Within DFT-r2SCAN, an N dangling bond (backed by three Ga) near the interface of Al₂O₃ on GaN(0001) (1.1 Å into the GaN from interface 2, the N face, (000-1), of GaN against Al2O3, total charge 0, reaction: among the atoms of N• + H2, a step that breaks N-H and forms N-H) (remark: one path at one site in one model; a more direct path may be much lower; not checked against measurements) is found to have a forward reaction barrier of 0.54 eV and a reverse barrier of 0.54 eV.

the gas-phase reaction SnCl3(dmae) → SnCl3 + dmae (dmae: 2-dimethylaminoethoxo) was studied in PBE0-D3(BJ) (remark: not checked against measurements), where its BDE at 298 K equals 332.7 kJ mol⁻¹ and its reaction entropy at a temperature of 298 K and a pressure of 1 bar equals 217 J/(mol K).